Calculated properties

| Crystal | Space group | System | Functional | Remark | Result |
|---|---|---|---|---|---|
| BaMoOF4 | Pbcm | (001) surface, ending in O over F, from the bulk band edges | r2SCAN+U | - | EA 4.89 eV |
| Ga2V3O8 | C2/c | - | r2SCAN+U | - | net magnetic moment μ 0.08 μB/atom |
| (0001) B82-AlZr$_2$ surface | P6$_3$/mmc, no. 194 | terminated by Zr over ZrAl | DFT-r2SCAN | - | work function 2.89 eV |
| SrPTe$_3$ | P2$_1$/c, no. 14 | Se incorporated on the P sublattice (Se$_\text{P}$) | r2SCAN+rVV10 with HSE06 band edges | further charges may be stable | (+/-) transition level above the valence band 1.10 eV; (+/-) transition level below the conduction band 0.75 eV; (-/3-) transition level above the valence band 1.75 eV; (-/3-) transition level below the conduction band 0.10 eV |
| BaRh2Ge4S6 | Pbca | (001) surface, ending in GeS over Ge | DFT-r2SCAN | - | height of occupied surface states above the valence-band maximum (VBM) 0.57 eV; E$_{CBM}$ − E$_{SS}$ (lowest unoccupied surface state) 0.44 eV; mean tensile surface stress (τ$_{11}$ + τ$_{22}$)/2 0.2 N/m |
| HgCuAgSiS$_4$ | I-4, no. 82 | Hg-site vacancy (V$_\text{Hg}$), Δμ at the growth limit of lowest defect ΔH$_f$ | r2SCAN with HSE06 band edges | further charges may be stable | defect formation energy at the valence band maximum (q = +2) 2.10 eV; defect formation energy at the valence band maximum (q = +1) 2.36 eV; defect formation energy at the valence band maximum (q = 0) 2.30 eV; defect formation energy at the valence band maximum (q = -1) 2.33 eV; defect formation energy at the valence band maximum (q = -2) 2.67 eV |
| AlHg$_2$AgTe$_4$ | I-42m, no. 121 | Mg incorporated on the Al sublattice (Mg$_\text{Al}$), Δμ at the growth limit of lowest defect ΔH$_f$ | r2SCAN+rVV10 with HSE06 band edges | - | defect formation energy with E$_F$ halfway between the VBM and CBM 0.42 eV |
| rutile tin dioxide | P4$_2$/mnm, no. 136 | Nb-N pair (Nb$_\text{Sn}$–N$_\text{O}$) | DFT-HSE06 | N_O–Nb_Sn(+6) may not be converged; the host may rearrange around N_O–Nb_Sn(+6) | (6+/+) transition level above the valence band 0.66 eV; (6+/+) transition level below the conduction band 2.18 eV |
| zinc hexafluorostannate | R-3, no. 148 | Al incorporated on the Sn sublattice (Al$_\text{Sn}$) | DFT-HSE06 | further charges may be stable | (0/-) acceptor level above the valence band 1.30 eV; (0/-) acceptor level below the conduction band 5.06 eV |
| Heusler Co2FeGe | Fm-3m | neutral Fe vacancy, Fe-rich | DFT-r2SCAN | - | formation enthalpy 1.17 eV |
| (111) TiRu$_2$Si surface | Fm-3m, no. 225 | terminated by half a layer of Ti over Ru | DFT-r2SCAN | - | work function 3.29 eV |
| Zn$_8$TeSe$_7$ | F-43m, no. 216 | N incorporated on the Te sublattice (N$_\text{Te}$) | r2SCAN with HSE06 band edges | - | (0/-) acceptor level above the valence band 0.10 eV; (0/-) acceptor level below the conduction band 2.02 eV |